bare Ru(0001), tricarbonyl(1,3-cyclohexadiene)ruthenium adsorbed on a full inhibitor layer of acetic acid (bound by AcOH → C2H3O2* + ½ H2; 7.6 per nm²), 1.57 nm² cell, gas at 10 Pa
functional: transition-state theory on r2SCAN+rVV10
remark: not checked against measurements; with estimated vibrations
log10 of the equilibrium fractional coverage by the intact molecule, ignoring reactions (250 °C): -10.5

amorphous SiO2 with 4.1×10¹⁴ OH/cm², HfCl4 adsorbed on a full inhibitor layer of trimethoxy(phenyl)silane (bound by SiPh(OMe)3 + H* → SiC8H11O2* + CH4O; 2.1 per nm²), less one molecule per cell,, surface cell area 1.45 nm², p = 10 Pa
functional: transition-state theory on rev-vdW-DF2//r2SCAN+rVV10
remark: not checked against measurements; one patch of a glass that a learned potential made; the reference layer relaxed to a lower form; the slab has a lower form; with estimated vibrations
log10 of the equilibrium fractional coverage by the intact molecule, ignoring reactions (250 °C): -2.5

pristine TiN(100), hexanethiol adsorbed, surface cell area 1.16 nm², p = 10 Pa
functional: transition-state theory on r2SCAN+rVV10
remark: not checked against measurements; crowded by its periodic images
log10 of the equilibrium fractional coverage by the intact molecule, ignoring reactions (250 °C): -2.4

amorphous Si3N4 with 4.3 NH2 and 4.3 NH per nm², MoO2Cl2 adsorbed on a full inhibitor layer of trichloro(propyl)silane (bound by Si(nPr)Cl3 + H* → SiC3H7Cl2* + HCl; 2.6 per nm²), 1.16 nm² cell, gas at 10 Pa
functional: transition-state theory on optB88-vdW//r2SCAN+rVV10
remark: not checked against measurements; one patch of a glass that a learned potential made; the slab has a lower form; with estimated vibrations
log10 of the equilibrium fractional coverage by the intact molecule, ignoring reactions (400 °C): -8.3

amorphous HfO2 with 6.7×10¹⁴ OH/cm², tetrakis(ethylmethylamido)hafnium adsorbed on a full inhibitor layer of bis(dimethylamino)dimethylsilane (bound by SiMe2(NMe2)2 + H* → SiC4H12N* + C2H7N; 1.7 per nm²), less one molecule per cell,, surface cell area 1.19 nm², p = 10 Pa
functional: transition-state theory on r2SCAN+rVV10
remark: not checked against measurements; crowded by its periodic images; one patch of a glass that a learned potential made; with estimated vibrations
log10 of the equilibrium fractional coverage by the intact molecule, ignoring reactions (250 °C): -3.0

bare (110) face of tungsten, Mo(CO)6 adsorbed on a full inhibitor layer of trichloro(propyl)silane (bound by Si(nPr)Cl3 → SiC3H7* + 3 Cl*; 1.3 per nm²), surface cell area 1.48 nm², p = 10 Pa
functional: transition-state theory on optB88-vdW//r2SCAN+rVV10
remark: not checked against measurements; the adsorbed molecule has taken so much charge that it has all but reacted; the inhibitors move aside, over an unknown barrier; with estimated vibrations
log10 of the equilibrium fractional coverage by the intact molecule, ignoring reactions (250 °C): 0.0

amorphous Al2O3 with 7.2×10¹⁴ OH/cm², isopropoxodimethylaluminium adsorbed on a full inhibitor layer of aniline (bound by aniline + OH* → C6H6N* + H2O; 4.5 per nm²), less one molecule per cell,, surface cell area 1.11 nm², p = 10 Pa
functional: transition-state theory on HSE06-D3(BJ)//r2SCAN+rVV10
remark: not checked against measurements; one patch of a glass that a learned potential made; the slab has a lower form; with estimated vibrations
log10 of the equilibrium fractional coverage by the intact molecule, ignoring reactions (250 °C): -9.2

a-MoO3 with 4.1 OH/nm² (Mo native oxide model), MoF6 adsorbed, surface cell area 1.46 nm², p = 10 Pa
functional: transition-state theory on ωB97M-V//r2SCAN+rVV10
remark: not checked against measurements; one patch of a glass that a learned potential made
log10 of the equilibrium fractional coverage by the intact molecule, ignoring reactions (250 °C): -11.9

bare (111) face of copper, methoxo(methyl)bis(methylcyclopentadienyl)hafnium adsorbed on a full inhibitor layer of ethanol (bound by EtOH → C2H5O* + ½ H2; 4.7 per nm²), less one molecule per cell,, surface cell area 1.48 nm², p = 10 Pa
functional: transition-state theory on r2SCAN+rVV10
remark: not checked against measurements; the inhibitors move aside, over an unknown barrier; with estimated vibrations
log10 of the equilibrium fractional coverage by the intact molecule, ignoring reactions (250 °C): -6.6